Simulation summary

compound, symmetry, system, functional, result, expt.
pyrochlore Hf2Lu2O7, -, -, DFT (PBE), shear modulus (Hill average) 98.22 GPa; Young's modulus (Hill average) 248.4 GPa; elastic constant C11 326.2 GPa; elastic constant C12 100.8 GPa; elastic constant C44 89.60 GPa, -
vanadium tantalum oxide (VTaO4), Pnc2, -, PET-OMat-S (machine-learned potential), shear modulus (Hill average) 80.89 GPa; Young's modulus (Hill average) 212.8 GPa; Poisson's ratio (Hill average) 0.316; longitudinal speed of sound in a polycrystal 6.464 km/s; transverse speed of sound in a polycrystal 3.355 km/s; elastic Debye temperature 496.8 K, -
As2In3P, I-4m2, -, PET-OMAD-S (machine-learned potential), shear modulus (Hill average) 26.67 GPa; Young's modulus (Hill average) 69.03 GPa; elastic constant C11 98.41 GPa; elastic constant C12 24.76 GPa; elastic constant C13 44.55 GPa; elastic constant C33 78.69 GPa, -
scandium aluminum oxide (ScAlO3), R3, R3 order with 50% unlike pairs, SevenNet-0 (machine-learned potential), shear modulus (Hill average) 89.93 GPa; Young's modulus (Hill average) 233.9 GPa; highest zone-centre vibration of the computed cell 732.2 cm⁻¹; energy relative to the R3c order 27.97 meV/atom, "ScAlO3 (perovskite, Pnma): shear modulus = 140 GPa (isotropic aggregate value)"